Calculated properties

crystal  symmetry  method  result
MgYAl  P6̄2m  DFT-HSE06  calculated band gap 0.00 eV
BaIr  P63/mmc  DFT-PBEsol  formation energy -0.15 eV/atom